First-principles data

compound & space group & system & functional & remark & result \\
\hline
InAlP2 & P-4m2 & Au on Al's site & DD-RSH-CAM & this charge state isn't settled & nearest-neighbor Au-P distance (charge state +1) 2.39 angstrom; gold displacement from the lattice site in the +1 charge state 0.18 angstrom; nearest-neighbor Au-P distance (charge state 0) 2.43 angstrom; gold displacement from the lattice site in the 0 charge state 0.03 angstrom; nearest-neighbor Au-P distance (charge state -1) 2.45 angstrom; gold displacement from the lattice site in the -1 charge state 0.04 angstrom \\
gaseous BH3(PH3) & - & name: trihydrido(phosphine)boron & binary-encounter-Bethe (BEB) theory on G0W0 levels//ωB97X-D3(BJ) & not checked against measurements & total electron-impact ionization cross section at 100 eV 7.78 Å²; total electron-impact ionization cross section at 200 eV 5.80 Å²; total electron-impact ionization cross section at 500 eV 3.24 Å²; total electron-impact ionization cross section at 1000 eV 1.92 Å² \\
polar orthorhombic (Pca21) HfO2 with Al on 6.25% of the cation sites and Ta on 6.25% of the cation sites & - & (001) film at -2% biaxial strain, one quasi-random Hf28Al2Ta2O64 cell, uniform polarization reversal with the polar and spacer layers swapping roles & DFT-LDA & the same calculation in r2SCAN+rVV10 missed its lab check; real films switch at far lower fields & E$_c$,int from the path's maximum slope, forward direction 17.6 MV/cm; intrinsic coercive field for backward switching, from the steepest slope of the energy path 16.6 MV/cm \\
Ge(110), with one H on each top Ge atom, after adsorbing 1.5 O per nm² & - & reaction O(g) → O(surface), 1.36 nm² cell & HSE06//r2SCAN+rVV10 & r2SCAN+rVV10 missed its lab check on metals & mean energy of reaction for building up this coverage from zero -5.26 eV \\
Se-substituted 4H-SiC (P63mc, dopant concentration 7.6×10²⁰ cm⁻³, 1.56% of C positions) & - & dopants neutral and periodically repeated, site with 4 Si nearest neighbours (hexagonal), cell held at the undoped r2SCAN lattice, Wyckoff site symmetry m, SOC off & r²SCAN & not checked against measurements & computed undoped band-gap energy E$_{g0}$ 2.605 eV \\
amorphous In-Ga-Zn-O (In:Ga:Zn = 1:4:1) & - & O atom (bonded to 1 In and 2 Ga; 3.02 Å from the defect) at an O vacancy (charge 0; the missing O was bonded to 1 In, 1 Ga and 1 Zn; nearest metals Ga at 1.5 Å, In at 1.8 Å, Zn at 2.5 Å, Ga at 3.3 Å and Ga at 3.5 Å) & r²SCAN & not checked against measurements; a learned potential made the glass; with the core hole its sign may differ & O 1s binding energy shift without final-state effects, relative to the O average in the defect-free film -0.31 eV; O 1s binding energy shift in the initial-state approximation, relative to the same atom without the defect -0.27 eV \\
dangling bond on an As atom back-bonded to one As, one Ga and one In, near the interface between Al$_2$O$_3$ and In$_{0.5}$Ga$_{0.5}$As(001) terminated by As & - & 1.4 Å into the In0.5Ga0.5As from interface 2, the lower As-terminated (001) face of In0.5Ga0.5As against Al2O3, total charge 0, reaction: As-H + H′2 → As-H′ + HH′ & r2SCAN + transition-state theory with a kT/h prefactor & one path at one site in one model; an end point may not be fully relaxed; more than one step, with one saddle converged; not checked against measurements & log10 k_−1 (k_−1 in s⁻¹, reverse step, ZPE-corrected) at 125 °C 4.2; log10 k_−1 (k_−1 in s⁻¹, reverse step, ZPE-corrected) at 400 °C 8.0 \\
P diffusion in bulk fcc Rh & - & - & GGA-PBEsol & the same calculation in r2SCAN missed its lab check & migration energy of the P–vacancy pair on Rh sites 0.79 eV; migration barrier of the P interstitial or interstitialcy 2.21 eV \\
aqueous-phase F⁻ attack that cleaves the Si–N bond of the SiN_x model cluster SiF3-NHSi(OH)3 & - & associative pathway, 3 additional explicit waters, etchant concentration 1 mol/L & ωB97M-V/SMD//B3LYP-D4 & this method missed its lab check; ωB97M-V's Si-N barriers are far below those from measured etch rates & ΔG‡ component at 25 °C from the electronic energy in vacuum 24.2 kJ/mol; solvation contribution to the Gibbs free energy of activation (implicit solvent, 25 °C) 23.9 kJ/mol; ZPE correction to the activation free energy at 25 °C -5.4 kJ/mol; thermal enthalpy term in the activation free energy at 25 °C -7.5 kJ/mol; entropic barrier −TΔS‡ at 25 °C 16.2 kJ/mol \\
otherwise hydrogen-covered (11$\bar{2}$0) face of 4H-SiC & - & reaction SiH2Cl* + H* → SiH2* + HCl(g) (elimination from an adsorbed fragment; the group's Cl leaves with the other site's H) at two bonded surface atoms (Si-SiH2Cl and C-H), in-plane supercell area of 1.07 nm² & transition-state theory on HSE06-D3(BJ)//r2SCAN+rVV10 & not checked against measurements; the reference surface relaxed to a lower form & log₁₀(k/s⁻¹) for barrier crossing at 1100 °C 0.4; log₁₀(k/s⁻¹) for barrier crossing at 1350 °C 2.4; log₁₀(k/s⁻¹) for barrier crossing at 1600 °C 3.9 \\
indium zinc oxide (amorphous, 2 In per 1 Zn) & - & O atom (of a hydroxyl; neighbours In at 2.08 Å (which has 5 O), In at 2.10 Å (5 O); H at 0.997 Å; 1.0 Å from the defect) at interstitial H (charge +1; as a hydroxyl; nearest metals Zn at 2.5 Å, In at 2.6 Å, In at 2.7 Å, In at 3.1 Å and Zn at 3.1 Å), spectrum broadened by 1 eV, photon energies calibrated using the experimental ZnO peak & r2SCAN with a full core hole & not checked against measurements; a learned potential made the glass; includes a lasting rearrangement of the glass & O K-edge σ$_{abs}$ at peak 1 of 2 0.60 Mb; absolute height of the 2nd of 2 peaks in the oxygen K-edge absorption spectrum 1.31 Mb \\
C vacancy near the 4H-SiC/nitrided SiO$_2$ interface, polar faces & - & 5.8 Å into the 4H-SiC from interface 2, the C face, (000-1), of 4H-SiC against nitrided SiO2, at a site bonded to 4 Si, Fermi level at the VBM of 4H-SiC, against graphite & r²SCAN & one site in one model; not checked against measurements & defect formation energy in charge state +2 2.39 eV; defect formation energy in charge state +1 3.52 eV; defect formation energy in charge state 0 4.90 eV; defect formation energy in charge state -1 7.21 eV; defect formation energy in charge state -2 9.57 eV \\
indium gallium oxide (amorphous, 2 In per 1 Ga) & - & In atom (bonded to 6 O at 2.10 to 2.43 Å), defect-free quenched configuration #5 & HSE06 on r2SCAN geometries & such values missed their lab check, which had only other elements; a learned potential made the glass & ¹¹⁵In NQCC (C_Q) 252 MHz \\
gaseous Pd(OH)(dmap) & - & name: (1-dimethylamino-2-propoxo)(hydroxo)palladium & ωB97X-D3(BJ) & - & Pd partial atomic charge (Hirshfeld) 0.66 e; charge on the hydroxy group from Hirshfeld population analysis -0.43 e; Hirshfeld charge on the 1-dimethylamino-2-propoxo ligand -0.23 e \\
α-quartz silica & - & P dopant on a Si site complexed with a P dopant on a Si site (PSi–PSi), net magnetization 1 μB (q = -1), 0 μB (q = -2), metastable geometry for q = -1 & DD-r2SCAN & one charge is never the lowest (negative U); such values missed their lab check & relaxation energy in charge state -1, from the equilibrium geometry of charge state -2 1.89 eV; relaxation energy in charge state -2, from the equilibrium geometry of charge state -1 2.07 eV \\
O vacancy capturing one H in amorphous In-Ti-O (In:Ti = 5:1) & - & - & r²SCAN & a learned potential made the glass; not checked against measurements; the RPA puts such levels lower in energy; single trapped electrons weren't searched, and may be lower in hybrids; some of its traps are shallow in r2SCAN, and may ionise in a larger cell; leaves out sites that trap nothing; at some sites another trap is over 1 eV lower & spread (1σ) of the +1/-1 defect transition level over sites 0.27 eV; site-to-site variation (standard deviation) of the +1/-1 level, after any energetically favorable hop at each charge 0.26 eV \\
clean Mo(110) surface & - & band of the up-and-down vibration of H bonded to three Mo (mixed with the in-plane vibration of H bonded to three Mo; one mode per cell) at the reacting site after the step OH* → O* + H* (earlier: OH is adsorbed alone), in-plane cell area of 1.1 nm² & rev-vdW-DF2 & such values missed their lab check in r2SCAN+rVV10; the product may have lower forms & ω$_{harm}$ 1159 1/cm \\
W & Im-3m & solute Si on the (110) surface, unreconstructed, with the step along [1-11], on the vicinal (5 4 -1) surface with terraces 11.6 Å wide, one Si per 8.2 Å of step, with Si in place of a top-layer W atom at the step's foot & GGA-PBEsol & - & height h above the ideal (unrelaxed) step edge -1.95 angstrom; lateral position relative to the bulk-terminated step edge (lower-terrace side positive) 1.55 angstrom; shortest Si-W interatomic distance 2.64 angstrom \\
amorphous In-Ga-Zn-O (In:Ga:Zn = 10:1:1) & - & In atom (bonded to 6 O; to 5 O without the defect; 2.98 Å from the defect) at an O vacancy holding two H (charge +2; as one H on metal and a hydroxyl; the missing O was bonded to 3 In and 1 Ga; nearest metals Ga at 1.8 Å, In at 2.2 Å, In at 2.5 Å, In at 2.8 Å and In at 3.6 Å) & r²SCAN & not checked against measurements; a learned potential made the glass; includes a lasting rearrangement of the glass; without the cell's charged background, about 0.2 eV higher per unit of positive charge; with the core hole its sign may differ & In 1s binding energy shift without final-state effects, relative to the In average in the defect-free film -0.20 eV; In 1s binding energy shift in the initial-state approximation, relative to the same atom without the defect 0.13 eV \\
rutile SnO$_2$(110) fluorinated to a coverage of 9.3 F atoms/nm² & - & reaction Sn(SCH3)2* + F* + CH3SH(g) → Sn(SCH3)3* + HF(g) at a top Sn atom (originally bonded to 5 O and 1 F), surface area of 1.29 nm² per cell & rev-vdW-DF2//r2SCAN+rVV10 & not checked against measurements; a state may be metastable; sensitive to the slab's thickness & reaction energy for uptake of the ligand -0.51 eV \\
monoclinic hafnium oxide & P2$_1$/c, monoclinic & W dopant on a Hf site complexed with a H interstitial defect (W$_\text{Hf}$–H$_\text{i}$), net magnetization 1 μB (q = +2), 2 μB (q = +1), metastable geometry for q = +1 & r²SCAN & the spin is unsure; the pair isn't bound at some charges; the host also self-traps holes; from an extrapolated curve; such barriers missed their lab check, and real ones can be far lower & classical hole capture barrier at charge +1 from the configuration coordinate diagram 0.85 eV \\
Aurivillius-phase SrBi2Ta2O9 & Cmc21 & Sn on Ta's site & r2SCAN with HSE06 band edges & this method missed its lab check & highest stable charge state 1 e; lowest charge state that is stable -1 e \\
a-Si$_3$N$_4$ surface model with 4.3 NH$_2$ sites and 4.3 NH sites per nm² & - & etch step (*N)2(*NH)Si(NH2) + HF(g) → (*N)(*NH)SiF(NH2) + *NH (HF breaking the Si-N back bond (to *N), with a neighbouring group of the surface as the proton's relay), Si center with Si-N distances of 1.71, 1.71, 1.81 and 1.85 Å before reaction, 1.85 Å bond cleaved, 1.16 nm² simulation cell & transition-state theory on rev-vdW-DF2//r2SCAN+rVV10 & r2SCAN+rVV10 missed its lab check on barriers; a higher saddle may lie on the way; its edge-sharing tetrahedra may be unusually reactive; one patch of a glass that a learned potential made; one site of one small amorphous model; the saddle covers only a later part of the step; the surface is metastable, as it has a lower form & decadic logarithm of the barrier-crossing frequency per vacant site in s⁻¹ from the gas at 1 Torr and 250 °C 1.3; decadic logarithm of the barrier-crossing frequency per vacant site in s⁻¹ from the gas at 1 Torr and 600 °C 1.4; log10 of the barrier-crossing rate constant in s⁻¹, from an intermediate, at 25 °C -2.6; log10 of the barrier-crossing rate constant in s⁻¹, from an intermediate, at 250 °C 4.1; log10 of the barrier-crossing rate constant in s⁻¹, from an intermediate, at 600 °C 7.7 \\
triclinic ordered GeSe$_{0.75}$S$_{0.25}$ & P$\bar{1}$, triclinic & Zn dopant on a Ge site (ZnGe), ordered alloy, Wyckoff position 2i with 1 S and 2 Se neighbors at an average distance of 2.53 Å & r2SCAN+rVV10 & - & zinc Bader net charge at a total defect charge of 0 0.82 e; zinc Bader net charge at a total defect charge of -2 0.50 e \\